{"compound": "Bi1 Mo1 N3", "space_group": "Pmc21, No. 26", "method": "DFT-HSE06", "remark": "doubtful: two programs disagree under PBEsol", "heat of formation [eV per atom]": 0.30}
{"compound": "CuHg2InTeS3", "space_group": "P1", "method": "DFT-HSE06", "average volume per atom [Å³ per atom]": 25.7}
{"compound": "Ag1 Cl2 Li1", "space_group": "I-42d, No. 122", "method": "DFT-r2SCAN", "hole effective mass (harmonic mean over directions) [m0]": 3.343}
{"compound": "Ag1 Al3 Cu2 O6", "space_group": "C2/m, No. 12", "method": "DFT-PBEsol", "bulk modulus K [GPa]": 177}
{"compound": "B6 Mg1 Sc2", "space_group": "P6/mmm, No. 191", "method": "DFT-HSE06", "C33 [GPa]": 401.1, "C44 [GPa]": 153.5, "VRH Poisson's ratio": 0.116, "isotropic aggregate VP [km/s]": 11.45, "vt (polycrystal) [km/s]": 7.544, "elastic Debye temperature θD [K]": 1148}
{"compound": "Al1 F6 Na1 Sr1", "space_group": "P312, No. 149", "method": "HSE06+BSE", "lowest direct exciton binding energy [eV]": 1.851, "optical gap (lowest bright exciton) [eV]": 7.385, "589 nm refractive index with excitonic contributions included": 1.449}
{"compound": "Rb1 Se1 Te1 Y1", "space_group": "R3m, No. 160", "method": "HSE06+BSE", "lowest direct exciton binding energy [eV]": 0.497, "optical gap (lowest bright exciton) [eV]": 2.570}
{"compound": "thortveitite-type Mg2P2O7", "method": "PBEsol+SOC", "calculated lowest direct band-gap energy E_dir [eV]": 5.730}
{"compound": "Au4 In7 Pd1", "space_group": "P-43m, No. 215", "method": "DFT-r2SCAN", "remark": "without LO-TO splitting", "highest Γ-point phonon frequency [1/cm]": 157}
{"compound": "Ca1 Ge2 Ni1 Rh1", "space_group": "I-4m2, No. 119", "method": "DFT-HSE06", "remark": "without LO-TO splitting", "highest Γ-point phonon frequency [1/cm]": 266}
{"compound": "Nb1 Ta1 V3", "space_group": "Cm, No. 8", "system": "at 6 GPa", "method": "HSE12s", "calculated band gap Eg [eV]": 0.00}
{"compound": "Ga2 S1 Se1 Te1", "space_group": "Cc, No. 9", "method": "DFT (LDA)", "effective mass of electrons [m0]": 0.33}
{"compound": "Ag2 Ba1 Pt1 Si1", "space_group": "I4mm, No. 107", "method": "DFT-HSE06", "heat of formation [eV per atom]": -0.38}
{"compound": "Ag2 F5 Sc1", "space_group": "Immm, No. 71", "system": "at 3 GPa", "method": "DFT-r2SCAN", "a-axis lattice constant [Å]": 4.007, "b lattice parameter [Å]": 5.556, "unit-cell edge length c [Å]": 9.877, "crystallographic density Dx [g/cm3]": 5.373, "mean nearest-neighbor separation [Å]": 2.103, "d_min(F–first shell) [Å]": 1.994}
{"compound": "CuAu-ordered CuInSe2", "method": "PET-OMAD-S (machine-learned potential)", "energy relative to the I-42d phase [meV atom⁻¹]": 0.9}
{"compound": "Mo2 P1 Si1", "space_group": "Pmn21, No. 31", "method": "DFT-r2SCAN", "intrinsic resistivity at 300 K [μΩ cm]": 50.5}